We ran PBEsol on ZrHfO<sub>4</sub> in P-4m2, No. 115 ((001) biaxial strain, ε<sub>∥</sub> = +2.4%, ε<sub>⊥</sub> = 0) and found that its ΔE vs. the undeformed cell is 22.32 meV per atom and its mean in-plane stress σ<sub>∥</sub> (positive = tensile) is 13.45 GPa.

We ran PET-OMat-S+D3(BJ) (machine-learned potential) on SnHfS<sub>2</sub>Se<sub>2</sub> in P2/m, No. 10 ((100) biaxial strain, ε<sub>∥</sub> = +3%, ε<sub>⊥</sub> = 0) and found that its ΔE vs. the undeformed cell is 17.69 meV per atom and its mean in-plane stress σ<sub>∥</sub> (positive = tensile) is 3.720 GPa.

We ran LDA on Bi<sub>2</sub>TiS<sub>6</sub> in Fdd2, No. 43 (remark: doubtful: it relaxed to a cell whose proportions differ from the given one's by over 8%) and found that its volume per atom is 27.8 Å³ per atom.

When B<sub>2</sub>Nb<sub>2</sub>SO<sub>7</sub> in Cm, No. 8 ((010)-plane biaxial strain: -3%) is calculated with PBEsol, the hole effective mass (harmonic mean over directions) is 1.286 m0, the ΔE vs. the undeformed cell is 28.92 meV per atom and the mean in-plane stress σ<sub>∥</sub> (positive = tensile) is -15.94 GPa.

We ran PET-MAD-S 1.6+D3(BJ) (machine-learned potential) on InTe in P-6m2, No. 187 (with the lattice vectors of InSe) and found that its frequency of the lowest Γ-point optical mode (negative values denote imaginary frequencies) is 20.85 cm^-1.

We ran PBE on ZnBe<sub>3</sub>O<sub>3</sub>Se in Pm, No. 6 (-1.5% axial strain in the [100] direction) and found that its calculated energy gap is 0.73 eV.

We ran PET-MAD-S 1.6 (machine-learned potential) on ZnCdTe<sub>2</sub> in P-4m2, No. 115 and found that its volume per atom is 31.7 Å³ per atom.

When Hg2STe in P4/mmm (at 3 GPa) is calculated with PBEsol, the D<sub>calc</sub> is 10.09 g/cm3, the average nearest-neighbor distance ⟨d<sub>NN</sub>⟩ is 2.838 Å and the min. NN distance for Hg is 2.838 Å.